Q: What does rev-vdW-DF2 give for an ordered monolayer of the silanetriol C6H8O3Si (O-H* + R-Si(OH)3 → O-Si(OH)2R* + H2O, R = phenyl) on hydroxylated monoclinic ZrO2(-111), with 4.5 bridging OH per nm² (remark: this kind of calculation missed its lab check; the silanes aren't cross-linked; at one density or more, includes a rearrangement of the surface; at one density or more, protons moved, so the layer isn't quite the equation's product)?
A: The surface density that minimises the energy per molecule, of the two values 2.25 and 4.51 is 2.25 molecules/nm².

Q: What does r²SCAN+rVV10 on rev-vdW-DF2 geometries give for an ordered monolayer of the carboxylic acid C7H6O2 (R-COOH → RCOO* + ½ H2, R = phenyl) on clean Pt(111) (remark: this kind of calculation missed its lab check)?
A: The grafting density giving the lowest per-molecule energy (of 3.75, 4.28 and 5) is 5.00 molecules/nm².

Task: estimate the BEEF-vdW on rev-vdW-DF2 geometries result for an ordered monolayer of the thiol C2H6S (R-SH → RS* + ½ H2, R = ethyl) on bare RuAl(110) (remark: this kind of calculation missed its lab check; r2SCAN+rVV10's magnetism here may be an artefact).
Answer: grafting density giving the lowest per-molecule energy (of 3.19, 3.99 and 5.32) 3.99 molecules/nm²